Relaxed structures from a DFT study of the ligand transfer F* + GaCl3 → Cl* + GaFCl2, which hands Cl to a top In atom (originally bonded to 6 F) on InF3(01-12)

They can include metastable forms and reference structures, such as a clean host or a free molecule. Learned potentials proposed many of the starting structures, and made any amorphous part.

A slab (Cl3F72GaIn24), relaxed in r2SCAN+rVV10 with the first 24 atoms held:
100
Lattice="11.4597 0 0 5.7299 10.2496 0 0 0 27.5" pbc="T T F"
F 4.925 1.24 6.003
F 10.655 1.24 6.003
F 7.801 6.435 6
F 13.531 6.436 6
F 10.554 8.828 6.565
F 16.284 8.828 6.565
F 7.689 9.105 6.56
F 13.419 9.105 6.56
F 5.389 3.709 6.727
F 11.118 3.709 6.727
F 2.524 3.971 6.723
F 8.254 3.971 6.723
In 0.406 0.037 7.272
In 6.136 0.037 7.272
F 1.966 1.437 7.312
F 7.696 1.437 7.312
In 3.796 2.465 7.317
In 9.526 2.465 7.317
In 6.662 5.218 7.319
In 12.392 5.218 7.319
F 4.825 6.239 7.313
F 10.555 6.239 7.314
In 9 7.645 7.278
In 14.73 7.645 7.277
F 4.717 0.983 8.474
F 10.471 1.002 8.487
F 7.567 6.725 8.462
F 13.288 6.72 8.46
F 9.603 8.425 9.109
F 15.364 8.372 9.122
F 6.767 9.568 9.132
F 12.479 9.575 9.126
F 3.731 3.336 9.203
F 9.433 3.33 9.199
F 12.364 4.282 9.173
F 6.581 4.369 9.225
F 11.55 6.74 10.445
F 2.987 0.876 10.568
F 8.737 0.851 10.627
F 14.524 5.897 10.592
F 5.851 6.788 10.585
F 5.943 1.754 10.674
F 8.723 5.941 10.674
F 11.662 1.745 10.758
In 9.796 7.657 11.027
In 4.08 2.546 11.11
In 9.799 2.565 11.113
In 12.669 5.101 11.073
In 15.499 7.654 11.087
In 6.941 10.224 11.109
In 12.653 10.238 11.104
In 6.896 5.101 11.185
F 13.62 8.441 11.447
F 10.804 4.319 11.531
F 8.026 8.541 11.648
F 10.851 9.349 11.606
F 16.601 9.343 11.576
F 2.305 3.444 11.677
F 8.009 3.43 11.658
F 5.077 4.256 11.685
F 10.219 6.913 12.919
F 4.322 1.774 13.045
F 12.989 5.886 12.979
F 4.339 6.831 12.98
F 1.528 0.675 13.057
F 7.072 0.664 13.07
F 9.896 1.902 13.1
F 7.135 5.823 13.125
F 11.995 3.476 13.685
F 14.843 9.238 13.655
F 6.483 3.42 13.923
F 9.288 9.316 14.367
F 6.107 8.774 14.464
F 3.44 3.964 14.666
In 13.065 4.878 14.809
In 10.322 7.601 14.838
In 15.768 7.759 14.829
F 12.133 8.618 14.757
In 4.893 2.48 14.911
In 10.516 2.69 14.931
In 13.491 10.216 14.901
F 9.096 4.199 14.983
In 7.535 10.215 14.972
In 7.17 5.065 15.097
F 8.411 6.832 15.206
F 11.39 5.964 15.381
F 11.601 1.039 15.547
F 14.222 6.469 15.453
F 3.183 1.426 15.612
F 8.88 1.562 15.615
F 5.599 6.361 15.597
F 6.085 0.943 15.659
F 11.98 3.633 16.168
F 14.74 9.04 16.155
F 5.858 3.766 16.265
F 10.118 7.939 16.93
Cl 7.272 9.178 17.316
Cl 7.874 5.511 17.726
Ga 8.659 7.539 17.98
Cl 9.219 7.888 19.986

A slab (Cl3F72GaIn24), relaxed in r2SCAN+rVV10 with the first 24 atoms held:
100
Lattice="11.4597 0 0 5.7299 10.2496 0 0 0 27.5" pbc="T T F"
F 4.925 1.24 6.003
F 10.655 1.24 6.003
F 7.801 6.435 6
F 13.531 6.436 6
F 10.554 8.828 6.565
F 16.284 8.828 6.565
F 7.689 9.105 6.56
F 13.419 9.105 6.56
F 5.389 3.709 6.727
F 11.118 3.709 6.727
F 2.524 3.971 6.723
F 8.254 3.971 6.723
In 0.406 0.037 7.272
In 6.136 0.037 7.272
F 1.966 1.437 7.312
F 7.696 1.437 7.312
In 3.796 2.465 7.317
In 9.526 2.465 7.317
In 6.662 5.218 7.319
In 12.392 5.218 7.319
F 4.825 6.239 7.313
F 10.555 6.239 7.314
In 9 7.645 7.278
In 14.73 7.645 7.277
F 4.733 0.999 8.481
F 10.452 0.997 8.482
F 7.571 6.707 8.469
F 13.303 6.702 8.471
F 9.635 8.343 9.135
F 15.358 8.376 9.122
F 6.762 9.581 9.125
F 12.493 9.562 9.113
F 3.696 3.346 9.198
F 9.483 3.377 9.184
F 6.622 4.304 9.188
F 12.33 4.305 9.197
F 11.555 6.719 10.541
F 5.833 6.751 10.507
F 3.012 0.87 10.564
F 8.723 0.877 10.584
F 8.808 5.875 10.646
F 11.695 1.744 10.69
F 5.954 1.763 10.685
F 14.524 5.908 10.651
In 4.083 2.559 11.095
In 9.833 2.561 11.063
In 6.938 5.101 11.105
In 12.684 5.086 11.106
In 9.788 7.632 11.112
In 15.529 7.663 11.086
In 6.964 10.228 11.111
In 12.659 10.233 11.083
F 7.926 8.436 11.481
F 13.659 8.461 11.474
F 8.059 3.445 11.646
F 5.088 4.297 11.573
F 10.864 9.333 11.567
F 16.611 9.36 11.581
F 2.299 3.423 11.721
F 10.912 4.201 11.734
F 4.297 1.778 13.014
F 9.977 1.799 13.004
F 7.228 5.941 13.005
F 12.963 5.867 13.03
F 10.15 6.859 13.026
F 4.46 6.955 13.007
F 1.496 0.628 13.064
F 7.05 0.589 13.069
F 6.371 3.49 13.699
F 14.866 9.293 13.707
F 9.152 9.186 13.781
F 12.044 3.509 14.358
F 3.524 4.173 14.537
F 9.01 4.07 14.731
In 4.877 2.592 14.835
F 6.367 8.679 14.847
In 10.335 2.488 14.9
In 7.151 5.037 14.875
In 13.146 5.134 14.948
In 10.053 7.674 14.933
In 4.454 7.898 14.865
F 11.937 8.597 14.932
In 13.357 10.098 14.925
In 7.762 10.223 14.993
F 11.645 0.949 15.347
F 14.246 6.778 15.423
F 3.176 1.614 15.522
F 11.327 6.084 15.506
F 5.571 6.267 15.498
F 5.966 0.97 15.557
F 8.657 1.507 15.572
F 8.438 6.505 15.557
F 6.053 3.758 16.161
F 9.043 9.018 16.231
F 14.798 9.146 16.185
F 10.768 3.023 16.905
Cl 13.572 4.302 17.325
Cl 1.518 0.765 17.98
Ga 12.135 2.741 18.119
Cl 11.423 3.345 20.01

A slab (Cl3F72GaIn24), relaxed in r2SCAN+rVV10 with the first 24 atoms held:
100
Lattice="11.4597 0 0 5.7299 10.2496 0 0 0 27.5" pbc="T T F"
F 4.925 1.24 6.003
F 10.655 1.24 6.003
F 7.801 6.435 6
F 13.531 6.436 6
F 10.554 8.828 6.565
F 16.284 8.828 6.565
F 7.689 9.105 6.56
F 13.419 9.105 6.56
F 5.389 3.709 6.727
F 11.118 3.709 6.727
F 2.524 3.971 6.723
F 8.254 3.971 6.723
In 0.406 0.037 7.272
In 6.136 0.037 7.272
F 1.966 1.437 7.312
F 7.696 1.437 7.312
In 3.796 2.465 7.317
In 9.526 2.465 7.317
In 6.662 5.218 7.319
In 12.392 5.218 7.319
F 4.825 6.239 7.313
F 10.555 6.239 7.314
In 9 7.645 7.278
In 14.73 7.645 7.277
F 4.713 0.985 8.478
F 10.468 1.03 8.496
F 7.568 6.711 8.469
F 13.305 6.702 8.468
F 9.658 8.341 9.127
F 15.358 8.368 9.127
F 12.472 9.537 9.109
F 3.691 3.341 9.194
F 9.488 3.414 9.158
F 6.629 4.287 9.175
F 12.34 4.303 9.202
F 6.758 9.642 9.159
F 8.712 0.858 10.523
F 5.824 6.726 10.494
F 11.577 6.703 10.529
F 3.023 0.838 10.645
F 5.968 1.748 10.637
F 8.821 5.857 10.62
F 14.519 5.895 10.648
F 11.735 1.728 10.729
In 9.846 2.526 10.989
In 4.103 2.549 11.076
In 6.954 5.085 11.087
In 12.686 5.066 11.127
In 9.803 7.611 11.09
In 15.531 7.64 11.091
In 12.655 10.218 11.071
In 6.974 10.213 11.206
F 7.931 8.402 11.429
F 5.099 4.289 11.549
F 13.667 8.458 11.477
F 8.082 3.421 11.603
F 10.875 9.303 11.606
F 16.61 9.336 11.592
F 2.322 3.406 11.723
F 10.9 4.169 11.702
F 10.01 1.711 12.914
F 7.082 0.636 13.032
F 4.381 1.734 12.966
F 13.031 5.844 13.045
F 7.192 5.997 12.958
F 10.224 6.765 12.962
F 4.444 6.941 13.03
F 1.433 0.497 13.24
F 6.403 3.512 13.642
F 14.884 9.278 13.703
F 8.989 8.947 13.795
F 12.068 3.496 14.127
F 8.992 4.196 14.414
F 3.619 4.157 14.48
In 10.282 2.637 14.7
F 12.024 8.535 14.72
In 4.949 2.564 14.781
In 7.141 5.083 14.822
In 13.21 5.007 14.936
In 10.171 7.551 14.87
In 15.843 7.861 14.898
In 13.363 10.105 14.88
F 6.182 8.866 15.071
In 7.868 10.084 15.157
F 8.693 1.541 15.428
F 3.244 1.569 15.391
F 11.405 5.976 15.48
F 5.606 6.309 15.506
F 8.457 6.513 15.529
F 14.281 6.642 15.536
F 5.991 0.94 15.556
F 11.691 1.313 15.646
F 6.108 3.757 16.104
F 9.446 8.94 16.214
F 14.698 9.119 16.189
F 10.622 3.293 16.641
Cl 13.479 3.823 17.178
Ga 11.933 2.145 17.455
Cl 1.776 0.264 17.663
Cl 10.982 2.105 19.356

A slab (Cl3F72GaIn24), relaxed in r2SCAN+rVV10 with the first 24 atoms held:
100
Lattice="11.4597 0 0 5.7299 10.2496 0 0 0 27.5" pbc="T T F"
F 4.925 1.24 6.003
F 10.655 1.24 6.003
F 7.801 6.435 6
F 13.531 6.436 6
F 10.554 8.828 6.565
F 16.284 8.828 6.565
F 7.689 9.105 6.56
F 13.419 9.105 6.56
F 5.389 3.709 6.727
F 11.118 3.709 6.727
F 2.524 3.971 6.723
F 8.254 3.971 6.723
In 0.406 0.037 7.272
In 6.136 0.037 7.272
F 1.966 1.437 7.312
F 7.696 1.437 7.312
In 3.796 2.465 7.317
In 9.526 2.465 7.317
In 6.662 5.218 7.319
In 12.392 5.218 7.319
F 4.825 6.239 7.313
F 10.555 6.239 7.314
In 9 7.645 7.278
In 14.73 7.645 7.277
F 4.73 0.996 8.48
F 10.447 0.987 8.479
F 7.573 6.704 8.469
F 13.294 6.709 8.468
F 9.623 8.352 9.138
F 15.362 8.377 9.119
F 6.768 9.58 9.126
F 12.496 9.573 9.117
F 3.695 3.337 9.203
F 9.487 3.359 9.195
F 6.625 4.298 9.183
F 12.338 4.292 9.185
F 11.551 6.728 10.516
F 5.844 6.765 10.505
F 3.009 0.878 10.579
F 8.737 0.879 10.611
F 8.808 5.892 10.647
F 14.537 5.907 10.612
F 5.951 1.765 10.694
F 11.699 1.752 10.682
In 4.083 2.564 11.109
In 9.842 2.566 11.092
In 6.94 5.102 11.092
In 12.692 5.1 11.076
In 9.795 7.642 11.114
In 15.53 7.66 11.083
In 6.958 10.236 11.109
In 12.665 10.239 11.089
F 7.954 8.476 11.535
F 13.658 8.459 11.458
F 8.064 3.451 11.648
F 5.087 4.307 11.56
F 10.867 9.345 11.579
F 16.615 9.355 11.581
F 2.305 3.448 11.729
F 10.916 4.227 11.709
F 4.274 1.776 13.033
F 10.046 1.796 13.033
F 12.992 5.928 12.973
F 7.214 5.95 12.981
F 4.439 6.932 12.999
F 10.17 6.897 13.034
F 7.072 0.617 13.066
F 1.463 0.671 13.068
F 6.355 3.48 13.678
F 14.871 9.281 13.689
F 9.177 9.204 13.898
F 12.069 3.521 14.245
F 3.574 4.199 14.531
F 9.008 4.043 14.61
In 4.885 2.591 14.85
In 7.171 5.021 14.838
F 6.295 8.798 14.79
In 10.393 2.529 14.927
In 13.187 5.134 14.861
In 4.448 7.881 14.857
F 12.005 8.582 14.871
In 13.39 10.119 14.917
In 2.018 0.044 14.975
In 10.124 7.65 14.97
F 11.376 6.049 15.482
F 5.639 6.305 15.477
F 8.477 6.472 15.5
F 14.283 6.738 15.458
F 5.987 0.968 15.554
F 11.766 1.092 15.578
F 8.728 1.503 15.575
F 3.152 1.692 15.553
F 6.084 3.761 16.148
F 14.798 9.135 16.174
F 10.669 3.351 16.843
F 13.254 4.294 16.783
Cl 9.082 9.086 16.784
Ga 12.049 3.66 18.048
Cl 1.355 1.814 18.728
Cl 11.446 5.276 19.257

A slab (Cl3F72GaIn24), relaxed in r2SCAN+rVV10 with the first 24 atoms held:
100
Lattice="11.4597 0 0 5.7299 10.2496 0 0 0 27.5" pbc="T T F"
F 4.925 1.24 6.003
F 10.655 1.24 6.003
F 7.801 6.435 6
F 13.531 6.436 6
F 10.554 8.828 6.565
F 16.284 8.828 6.565
F 7.689 9.105 6.56
F 13.419 9.105 6.56
F 5.389 3.709 6.727
F 11.118 3.709 6.727
F 2.524 3.971 6.723
F 8.254 3.971 6.723
In 0.406 0.037 7.272
In 6.136 0.037 7.272
F 1.966 1.437 7.312
F 7.696 1.437 7.312
In 3.796 2.465 7.317
In 9.526 2.465 7.317
In 6.662 5.218 7.319
In 12.392 5.218 7.319
F 4.825 6.239 7.313
F 10.555 6.239 7.314
In 9 7.645 7.278
In 14.73 7.645 7.277
F 4.736 0.999 8.485
F 10.454 0.99 8.478
F 7.553 6.723 8.46
F 13.282 6.73 8.458
F 9.63 8.363 9.131
F 15.344 8.388 9.127
F 6.75 9.578 9.134
F 12.497 9.564 9.124
F 9.456 3.343 9.198
F 3.713 3.352 9.188
F 6.625 4.302 9.184
F 12.339 4.338 9.203
F 5.851 6.777 10.523
F 2.995 0.878 10.59
F 8.728 0.89 10.574
F 8.788 5.926 10.616
F 14.493 5.947 10.628
F 11.598 6.806 10.565
F 5.953 1.767 10.705
F 11.691 1.767 10.687
In 4.084 2.568 11.087
In 9.828 2.563 11.105
In 6.944 5.104 11.089
In 12.66 5.116 11.13
In 9.794 7.66 11.106
In 15.532 7.664 11.078
In 6.933 10.242 11.112
In 12.672 10.241 11.089
F 5.082 4.319 11.547
F 7.944 8.485 11.517
F 10.814 4.311 11.591
F 13.741 8.55 11.623
F 10.871 9.366 11.585
F 16.587 9.364 11.618
F 2.314 3.463 11.67
F 8.054 3.456 11.681
F 7.182 0.687 13.043
F 4.219 1.848 13.039
F 10.039 1.803 13.041
F 7.243 5.864 13.006
F 12.969 5.912 13.043
F 4.395 6.901 12.994
F 10.134 6.865 13.01
F 1.393 0.666 13.077
F 6.295 3.436 13.688
F 12.081 3.493 13.764
F 9.164 9.223 13.818
F 14.902 9.213 14.294
F 6.343 8.596 14.628
F 11.924 8.683 14.628
F 9.185 4.001 14.766
F 3.393 4.173 14.846
In 7.301 4.862 14.836
In 10.627 2.51 14.914
In 4.779 2.631 14.885
In 12.944 5.024 14.923
In 4.525 7.584 14.932
In 10.096 7.699 14.911
In 7.689 10.173 14.936
In 7.523 0.006 14.954
F 8.483 6.446 15.434
F 8.899 1.468 15.533
F 3.061 1.613 15.505
F 5.673 5.998 15.467
F 14.189 6.626 15.51
F 11.73 0.916 15.622
F 5.814 0.982 15.562
F 11.358 6.211 15.568
F 6.195 3.599 16.155
F 11.858 3.7 16.202
Cl 9.027 9.04 16.758
F 16.044 8.41 16.865
F 13.532 9.489 16.893
Ga 14.925 9.237 18.097
Cl 10.059 0.853 18.585
Cl 14.287 7.796 19.493
